{"formula": "Sr2LuNbO6", "sg": "P21/c", "xc": "GW (G0W0@r²SCAN)", "calculated energy band gap [eV]": 5.31}
{"formula": "RbNaH2", "sg": "P4/nmm", "xc": "the Bethe-Salpeter equation (on r²SCAN's bands)", "lowest singlet exciton binding energy from the Bethe–Salpeter equation [eV]": 1.131, "E(first bright exciton) − E(S1) [meV]": 126, "first bright exciton's total oscillator strength [per nm³]": 4.48, "first bright exciton's oscillator strength in its most strongly absorbed polarisation [per nm³]": 6.7, "singlet–triplet exchange splitting of the lowest exciton [meV]": 554.9}
{"formula": "AuCu3-type LuPd₃", "xc": "GGA-PBEsol", "ρ(300 K) [micro-ohm cm]": 10.3}
{"formula": "calcium monochloride (CaCl)", "sg": "P4/nmm, no. 129", "xc": "r²SCAN", "cell volume per atom [A^3/atom]": 33.7}